First-principles data

ordered GeSTe$_{0.5}$Se$_{0.5}$ (Pmc2$_{1}$) | vdW-DF-C09 (remark: doubtful: it includes the strain energy of another functional's geometry) | formation energy -0.21 eV per atom
ordered LiHf$_{0.5}$Zr$_{1.5}$N$_{3}$ (Cm), at 2 GPa | DFT-PBEsol | volume 11.4 Å³ per atom